Calculated properties

Compound, System, Method, Remark, "ΔΦ_Bn (top interface, vs. stoichiometric interface) [eV]"
ferroelectric Pca2_1 Hf₀.₅Zr₀.₅O₂(001) film sandwiched between Mo(110) electrodes under short-circuit conditions, "8-cation-layer ordered-alloy film, bcc-Mo electrodes strained to the film lattice, monodomain, sharp interfaces, P relative to cubic fluorite, topmost cation layer fully substituted with Y, 1/2 O vacancies at the top interface per cation in that layer, P pointing toward the top electrode", RPBE on r2SCAN+rVV10 geometries, not checked against measurements, -0.56
short-circuited TiN(111)/ZrO₂(001)/TiN(111) capacitor with a polar Pca2_1 film and Ti-terminated electrodes, "8 cation planes thick, rock-salt TiN strained to fit the film, abrupt single-domain model, polarization counted from cubic fluorite, with 1/2 O removed and 1/2 N added for each outermost cation at its top interface, polarized away from the top interface", TASK on r2SCAN+rVV10 geometries, "not checked against measurements; a band edge is near the Fermi level in r2SCAN+rVV10, so carriers may spill into the film; electrons in the film probably pin an interface's barrier; a band edge is near the Fermi level in r2SCAN+rVV10, so carriers may spill into the film in the reference capacitor; electrons in the film probably pin an interface's barrier in the reference capacitor", 0.17